First-principles data

We ran DFT-r2SCAN on LaMnFePb2 in I-4m2 (remark: not the ground state) and found that its density of states within about 0.2 eV of the Fermi level is 0.548 states/eV per atom, its spin polarisation near the Fermi level is -52.18 % and its largest spin moment on one atom is 4.113 μB. When SrMgAuGa in R3m is calculated with DFT-PBEsol, the density of states within about 0.2 eV of the Fermi level is 0.601 states/eV per atom, the shear modulus (Hill average) is 21.28 GPa, the Young's modulus (Hill average) is 53.70 GPa, the elastic constant C11 is 114.8 GPa, the elastic constant C12 is 38.47 GPa and the elastic constant C13 is 17.25 GPa. When GaSbOS2 in #129 is calculated with DFT (LDA), the density of states within about 0.2 eV of the Fermi level is 0.189 states/eV per atom. We ran LDA (VWN) on L10 NiPd in P4/mmm and found that its density of states within about 0.2 eV of the Fermi level is 1.730 states/eV per atom, its mean Fermi velocity is 2.691 10⁵ m/s, its spin polarisation near the Fermi level is -72.41 % and its largest spin moment on one atom is 0.754 μB. When InZn2Sc3 in #123 is calculated with r2SCAN+SOC, the density of states within about 0.2 eV of the Fermi level is 0.678 states/eV per atom. When In3NAsSb in #156 (+1% uniaxial strain along [1-100], other dimensions held) is calculated with optB86b-vdW, the density of states within about 0.2 eV of the Fermi level is 0.178 states/eV per atom. We ran vdW-DF-cx on VN2S6 in R3 and found that its density of states within about 0.2 eV of the Fermi level is 0.408 states/eV per atom. We ran DFT-HSE06 on SnGe3 in R3m and found that its density of states within about 0.2 eV of the Fermi level is 0.015 states/eV per atom. We ran DFT-r2SCAN on PtZr2Ti in #40 and found that its density of states within about 0.2 eV of the Fermi level is 1.106 states/eV per atom. When CoAuBi3 in P21/m is calculated with HISS, the density of states within about 0.2 eV of the Fermi level is 0.309 states/eV per atom. When CdSn4S3Se2 in #107 (on the lattice of Pb4CdS3Se2) is calculated with vdW-DF-cx, the density of states within about 0.2 eV of the Fermi level is 0.035 states/eV per atom. When Zr3HfN4 in Pmm2 is calculated with AM05, the density of states within about 0.2 eV of the Fermi level is 0.258 states/eV per atom. When ReNbSe2Te2 in #156 is calculated with DFT-r2SCAN, the density of states within about 0.2 eV of the Fermi level is 0.700 states/eV per atom, the spin polarisation near the Fermi level is 13.27 % and the largest spin moment on one atom is 0.630 μB. We ran DFT-HSE06 on MoPtTe4 in #187 and found that its density of states within about 0.2 eV of the Fermi level is 0.353 states/eV per atom. We ran DFT-PBEsol on Mn2SrSb2 in #164 (remark: not the ground state) and found that its density of states within about 0.2 eV of the Fermi level is 1.209 states/eV per atom, its spin polarisation near the Fermi level is -51.57 % and its largest spin moment on one atom is 3.246 μB. We ran HSE12 on Y3Sc3AuSi2 in P-62m and found that its density of states within about 0.2 eV of the Fermi level is 0.939 states/eV per atom. When Si4GeSn3 in #8 (-2% uniaxial strain along [100]) is calculated with DFT-PBEsol, the density of states within about 0.2 eV of the Fermi level is 0.044 states/eV per atom, the energy relative to the unstrained cell is 3.380 meV/atom and the uniaxial stress, positive in tension is -2.129 GPa. When PtCoB2 in #38 is calculated with rMS-RPBEl, the density of states within about 0.2 eV of the Fermi level is 0.422 states/eV per atom and the mean Fermi velocity is 4.124 10⁵ m/s. We ran DFT-PBEsol on WTiB2 in #38 and found that its density of states within about 0.2 eV of the Fermi level is 0.215 states/eV per atom, its mean Fermi velocity is 4.627 10⁵ m/s, its Drude plasma energy (mean over directions) is 3.790 eV and its resistivity times mean free path, ρλ (mean over directions) is 19.03 10⁻¹⁶ Ω m². We ran MS-B86bl on InV3 in #65 and found that its density of states within about 0.2 eV of the Fermi level is 1.204 states/eV per atom and its mean Fermi velocity is 2.602 10⁵ m/s. We ran DFT-r2SCAN on Ta5Pd2 in I4/mmm (+0.8% biaxial strain in the (001) plane) and found that its density of states within about 0.2 eV of the Fermi level is 0.815 states/eV per atom, its energy relative to the unstrained cell is 1.868 meV/atom and its mean in-plane stress, positive in tension is 2.040 GPa. We ran WC on YZrBi in P4/nmm and found that its density of states within about 0.2 eV of the Fermi level is 0.915 states/eV per atom. When Al7Ni in #12 is calculated with DFT-HSE06, the density of states within about 0.2 eV of the Fermi level is 0.292 states/eV per atom. When ZnMg in #63 is calculated with DFT-PBEsol, the density of states within about 0.2 eV of the Fermi level is 0.315 states/eV per atom, the mean Fermi velocity is 9.890 10⁵ m/s, the Drude plasma energy (mean over directions) is 7.692 eV and the resistivity times mean free path, ρλ (mean over directions) is 9.969 10⁻¹⁶ Ω m².